Nb5C4O (space group R-3m) by r2SCAN -> K_0 274 GPa
Mg4Se3S (space group R3m) by r2SCAN+rVV10 -> K_0 71 GPa
trigonal CuLi5O3 (space group P3m1) by r2SCAN+U -> K_0 92 GPa
monoclinic Ca2Sr3Ge2N6 (space group C2/m) by r2SCAN -> K_0 91 GPa
hexagonal CuYO2 (space group P-6m2) by r2SCAN+U -> K_0 120 GPa
orthorhombic AuMnBiO5 (space group Pbam) by r2SCAN+U -> K_0 101 GPa
rhombohedral ReWVB6 (space group R-3m) by r2SCAN+rVV10 -> K_0 329 GPa
tetragonal ZnCuS2 (space group I-42d) by r2SCAN -> K_0 83 GPa
cubic Cr2AlTe4 (space group Fd-3m) by r2SCAN -> K_0 55 GPa
BaAgCuSiTe4 (space group P31) by r2SCAN -> K_0 37 GPa
triclinic TaHg3Bi2F12 (space group P-1) by r2SCAN+rVV10 -> K_0 28 GPa
Pr2O2S (space group P63/mmc) by r2SCAN+rVV10 -> K_0 115 GPa
tetragonal PtPdNd2O5 (space group P41) by r2SCAN -> K_0 156 GPa
trigonal Sn3AsTe2 (space group P-3m1) by r2SCAN+rVV10 -> K_0 55 GPa
triclinic CsOF8P (space group P-1) by r2SCAN+rVV10 -> K_0 15 GPa
Zr4O5N2 (space group Fmm2) by r2SCAN -> K_0 208 GPa
tetragonal Mn3Ag4O8 (space group P41212) by r2SCAN+U -> K_0 127 GPa
orthorhombic InRbCsSb2 (space group Pnma) by r2SCAN+rVV10 -> K_0 14 GPa
ZnIr2Se4 (space group Fd-3m) by r2SCAN+rVV10 -> K_0 105 GPa
monoclinic Sn3ZrO8 (space group P2/c) by r2SCAN -> K_0 192 GPa
monoclinic Ga2HgCs4GeTe8 (space group Cc) by r2SCAN -> K_0 17 GPa
orthorhombic Cu5Te4 (space group Pmm2) by r2SCAN -> K_0 18 GPa
Cu5O2(PO4)2 (space group P-1) by r2SCAN+U -> K_0 79 GPa
cubic PbPo (space group Fm-3m) by r2SCAN+rVV10 -> K_0 42 GPa